formula	space group	functional	bulk modulus B [GPa]
Zn4Sb2Te3	I41/amd	r²SCAN+rVV10	51
Pt3Ga2Si4	P-3m1	r2SCAN meta-GGA	159
MnAs2O6	P63/mcm	r²SCAN+U	153
Li2MgB4C4	C2/c	r²SCAN+rVV10	163